DFT results

Si(110) surface with its remaining dangling bonds terminated by H, reaction Si2H5* → SiH* + SiH4(g) (elimination from an adsorbed fragment; the group's SiH3 leaves with one of its own H atoms) at two bonded surface atoms (Si-Si2H5 and Si-H), 1.25 nm² cell
functional: r²SCAN+rVV10
remark: not checked against measurements
E_rxn to fully separated products: 2.15 eV

SiF₄(ads) → SiF₃(ads) + F(ads) on Ti₅Si₃(0001) with mixed Si/Ti termination
functional: RPBE//rev-vdW-DF2
remark: not checked against measurements; the program warned about an electronic state; its magnetic state may differ from rev-vdW-DF2's
reaction energy with each species adsorbed separately: -1.35 eV

reaction MoO2(acac)2* → MoO(acac)2* + O* on Mo(321), acac: acetylacetonate
functional: rev-vdW-DF2
remark: this method puts whole depositions too far uphill
reaction energy with each species adsorbed separately: -1.85 eV

the reaction N2* → 2 N* on Ru(0001) precovered with 11.8 O per nm², 1.02 nm² cell
functional: RPBE//rev-vdW-DF2
remark: not checked against measurements
reaction energy with each species adsorbed separately: 0.80 eV

β-Si₃N₄(0001) with 6.0 Si-H/nm² and 6.0 NH/nm², reaction Si-H* + BuSH → Si-SBu* + H2 (BuSH = butanethiol), 1.50 nm² cell
functional: HSE06-D3(BJ)//r²SCAN+rVV10
remark: not checked against measurements
reaction energy from the separated reactants to the adsorbed products: -0.84 eV
ΔE, separated reactants → separated products: -0.76 eV
energy required to desorb the gaseous product: 0.08 eV

reaction of adsorbed MoO(OH)Br₂ with adsorbed H to form adsorbed MoOBr₂ and adsorbed H₂O on the Si-terminated (110) facet of Mo₃Si
functional: RPBE//rev-vdW-DF2
remark: this method puts whole depositions too far uphill
reaction energy with each species adsorbed separately: 0.05 eV

the reaction SiH3Cl* → SiH2Cl* + H* on Si-terminated IrSi(011) (axes b < a < c)
functional: rev-vdW-DF2
remark: not checked against measurements
reaction energy with each species adsorbed separately: -1.65 eV

methylated amorphous SiO2 (a model of SiOCH), with 2.8 Si-CH3 and 1.4 OH per nm², reaction benzotriazole → C6H4N3* + H* (by N-H scission, opening one of the surface's Si-O bonds), 1.45 nm² cell
functional: r²SCAN+rVV10
remark: not checked against measurements; one patch of a glass that a learned potential made; the slab may have a lower form
reaction energy from the separated reactants to the adsorbed products: 0.77 eV

the reaction I2* → 2 I* on Si-terminated NbSi2(10-12)
functional: rev-vdW-DF2
remark: not checked against measurements
reaction energy with each species adsorbed separately: -2.66 eV

reaction Cu(dmap)2* → Cu(dmap)* + dmap* on Cu(111), dmap: 1-dimethylamino-2-propoxide
functional: optB88-vdW//rev-vdW-DF2
remark: this method puts whole depositions too far uphill
reaction energy with each species adsorbed separately: -0.40 eV

pristine W(110), reaction Hf(NEtMe)4 → C12H31HfN4* + H* (by C-H scission; Hf(NEtMe)4 = tetrakis(ethylmethylamido)hafnium) at a full inhibitor layer of acetic acid (bound by AcOH → C2H3O2* + ½ H2; 7.4 per nm²), less one molecule per cell,, 1.48 nm² cell
functional: rev-vdW-DF2//r²SCAN+rVV10
remark: not checked against measurements
reaction energy from the separated reactants to the adsorbed products: 1.22 eV

MoI₃(ads) → MoI₂(ads) + I(ads) on tetragonal MoSi₂(110) (Mo/Si termination)
functional: rev-vdW-DF2
remark: this method puts whole depositions too far uphill
reaction energy with each species adsorbed separately: 0.29 eV

reaction Ti(N(CH3)2)4* → Ti(N(CH3)2)3* + N(CH3)2* on Si-terminated C54-TiSi2(111)
functional: RPBE//rev-vdW-DF2
remark: this method puts whole depositions too far uphill
reaction energy with each species adsorbed separately: -0.32 eV

ligand dissociation step AlH(Me-amd)(ad) → AlH(ad) + Me-amd(ad) on the Al/Co-terminated (110) face of CoAl, Me-amd: N,N'-dimethylacetamidinate
functional: RPBE//rev-vdW-DF2
remark: this method puts whole depositions too far uphill
reaction energy with each species adsorbed separately: 1.38 eV

W(OH)F₄* → WOF₄* + H* on the Si-terminated tetragonal WSi₂(112) surface
functional: rev-vdW-DF2
remark: this method puts whole depositions too far uphill
reaction energy with each species adsorbed separately: 0.23 eV

the reaction cyclo[CCCH2CH2CCHCH2CH2]* → cyclo[CCCH2CH2CCCH2CH2]* + H* on Ir(211)
functional: optB88-vdW//rev-vdW-DF2
remark: not checked against measurements
reaction energy with each species adsorbed separately: 0.26 eV

elementary step CH₂CH* + * → CH₂* + CH* on Rh(111)
functional: optB88-vdW//rev-vdW-DF2
remark: not checked against measurements
reaction energy with each species adsorbed separately: -0.21 eV

splitting of cyclo[C(CH₃)(SiCl₃)CHCHCHCH] into cyclo[C(CH₃)(SiCl₂)CHCHCHCH] and atomic chlorine on silicon-terminated PtSi(011) (all species adsorbed, axes b < a < c)
functional: r²SCAN+rVV10//rev-vdW-DF2
remark: not checked against measurements
reaction energy with each species adsorbed separately: -1.49 eV

the reaction CHNH2* → NH2* + CH* on Al/Ni-terminated NiAl(110)
functional: RPBE//rev-vdW-DF2
remark: not checked against measurements
reaction energy with each species adsorbed separately: -0.43 eV

CH₃O* → CH₃* + O* on Ni(111)
functional: rev-vdW-DF2
remark: not checked against measurements
reaction energy with each species adsorbed separately: -0.32 eV

the reaction N2* → 2 N* on Si-terminated MnP-type RhSi(011) (axes b < a < c)
functional: r²SCAN+rVV10//rev-vdW-DF2
remark: not checked against measurements
reaction energy with each species adsorbed separately: 1.59 eV

the reaction Ti(N(CH3)2)(NH3)* → Ti(HN(CH3)2)(NH2)* on N/Ti-terminated TiN(100)
functional: optB88-vdW//rev-vdW-DF2
remark: this method puts whole depositions too far uphill
reaction energy with each species adsorbed separately: -0.07 eV

Cu₂O(100) surface bearing 5.6 bridging OH groups per nm², representing the native oxide of copper, reaction [C6H6N]* + MoCl5 → Cl* + [C6H6N]MoCl4 at a full inhibitor layer of aniline (bound by aniline + OH* → C6H6N* + H2O; 4.2 per nm²), 1.43 nm² cell
functional: rev-vdW-DF2//r²SCAN+rVV10
remark: not checked against measurements; a surface atom is drawn up, over an unknown barrier; other bonds change too
ΔE, separated reactants → separated products: 0.38 eV

amorphous HfO2 with 6.7 OH per nm², reaction Hf(NEtMe)4 → HfC12H32N4(H)* (in which the surface's O-H bond parts, with what it took from the surface in brackets; Hf(NEtMe)4 = tetrakis(ethylmethylamido)hafnium) at a full inhibitor layer of (dimethylamino)trimethylsilane (bound by SiMe3(NMe2) + H* → SiC3H9* + C2H7N; 2.5 per nm²), 1.19 nm² cell
functional: ωB97M-V//r²SCAN+rVV10
remark: not checked against measurements; a product has no bond to the surface, and might desorb; one patch of a glass that a learned potential made
reaction energy from the separated reactants to the adsorbed products: -0.77 eV

reaction Ru(tmm)(CO)2* → Ru(tmm)(CO)* + CO* on Al-terminated RuAl(100), tmm: trimethylenemethane
functional: RPBE//rev-vdW-DF2
remark: this method puts whole depositions too far uphill; a bond is so stretched that an adsorbate may be little more than its pieces
reaction energy with each species adsorbed separately: 0.96 eV

amorphous InGaZnO₄ surface bearing 6.9 OH groups per nm², reaction MoO2Cl2 → MoO2Cl* + Cl* at a full inhibitor layer of (dimethylamino)trimethylsilane (bound by SiMe3(NMe2) + H* → SiC3H9* + C2H7N; 3.4 per nm²), less one molecule per cell,, 1.16 nm² cell
functional: ωB97M-V//r²SCAN+rVV10
remark: not checked against measurements; one patch of a glass that a learned potential made; the slab has a lower form
reaction energy from the separated reactants to the adsorbed products: -1.95 eV

amorphous SiOCN with 11 at.% H (Si₄₀O₄₀N₁₈C₁₀H₁₄ model), reaction Si-N + HF → Si-F + H-N of one molecule with one Si-N bond, at one 1.77 Å bond picked as typical, with the attacked Si bonded to 1 O, 2 N and 1 C, and the leaving N to 3 Si at angles of 107° and 122° to the bond
functional: r²SCAN on r²SCAN+rVV10 geometries
remark: the same calculation in r2SCAN+rVV10 missed its lab check on reaction energies; the glass is a bond-switching model; the molecule splits at another bond first; the attacked bond doesn't fully break
E(product) − E(empty glass) − E(free molecule): 0.38 eV

*CHNH decomposition to *CH + *NH over the Si-terminated (021) facet of ZrSi₂ (lattice constants c < a < b)
functional: rev-vdW-DF2
remark: not checked against measurements
reaction energy with each species adsorbed separately: -1.28 eV

the reaction CHCHCHCHCH* → CHCHCHCCH* + H* on Co/Si-terminated CoSi(100)
functional: optB88-vdW//rev-vdW-DF2
remark: not checked against measurements
reaction energy with each species adsorbed separately: 0.64 eV

hydrogenated amorphous silicon carbide (SiC:H) with 42% H (modelled as Si40C44H60), reaction Si-CH3 + H2O → Si-OH + CH4 of one molecule with one Si-CH3 bond, mean over 3 typical bonds
functional: r²SCAN on r²SCAN+rVV10 geometries
remark: the same calculation in r2SCAN+rVV10 missed its lab check on reaction energies; the glass is a bond-switching model
energy change on reaction (starting from the free gas and the empty glass, by-product lost to the gas phase, negative if energetically favoured): -1.40 eV